According to MS2, Co3Pd (#194) (magnetic ordering: ferromagnetic) (remark: doubtful: it includes the strain energy of another functional's geometry) has an enthalpy of formation of -0.04 eV atom⁻¹. According to WC, La3AsS3 (#11) (remark: doubtful: it includes the strain energy of another functional's geometry) has an enthalpy of formation of -2.00 eV atom⁻¹.